crystal  symmetry  system  functional  remark  hole eff. mass (directional harmonic avg.) [m₀]
ZnCdS2  #6  -0.75% biaxial strain in the (001) plane  PBE+D3(BJ)  -  0.381
NbTaO5  #26  +0.75% uniaxial strain along [010]  AM05  doubtful  5.046